First-principles data

gaseous WO2(NMe2)2⁺, doublet, cation of: bis(dimethylamido)dioxotungsten by ωB97X-D3(BJ) -> min. Hirshfeld spin pop., single NMe2 ligand 0.22, maximum Hirshfeld spin population on a single dimethylamido ligand 0.85